[linear response in r2SCAN] Hf4GaC2 (Cmcm): λ = 0.39
[linear response in r2SCAN] Sc4ZrN4 (Cm, No. 8), spin-orbit: if heavy: λ = 0.33